Simulation summary

At the r2SCAN meta-GGA level, hexagonal La₂PdPtP₂ [P6̄m2, #187] shows a nearest neighbours (Pd–P) of 2.45 Å, a nearest neighbours (Pt–P) of 2.45 Å and a nearest neighbours (La–Pd) of 3.18 Å. At the r²SCAN+rVV10 level, HgS [P42/mnm] shows a nearest neighbours (Hg–S) of 2.50 Å. According to r2SCAN meta-GGA, orthorhombic Mn₅As₄ [Cmc2₁, #36] has a nearest neighbours (Mn–As) of 2.49 Å. At the r2SCAN meta-GGA level, tetragonal Mn₅Si₃ [I4/mcm, #140] shows a nearest neighbours (Mn–Mn) of 2.39 Å, a nearest neighbours (Mn–Si) of 2.39 Å and a nearest neighbours (Si–Si) of 2.39 Å. At the r2SCAN meta-GGA level, monoclinic NaBiP₄O₁₂ [P2₁/c, #14] shows a nearest neighbours (P–O) of 1.49 Å, a nearest neighbours (Na–O) of 2.34 Å and a nearest neighbours (Bi–O) of 2.39 Å. According to r2SCAN meta-GGA, cubic MgCoRuSn [F4̄3m, #216] has a nearest neighbours (Co–Sn) of 2.69 Å and a nearest neighbours (Mg–Ru) of 2.69 Å. At the r²SCAN+rVV10 level, monoclinic Tl₂HoErSe₄ [P2/m, #10] shows a nearest neighbours (Er–Se) of 2.84 Å, a nearest neighbours (Ho–Se) of 2.85 Å and a nearest neighbours (Tl–Se) of 3.28 Å. At the r²SCAN+rVV10 level, TlAsO3 [P-31c] shows a nearest neighbours (As–O) of 1.84 Å and a nearest neighbours (Tl–O) of 2.48 Å.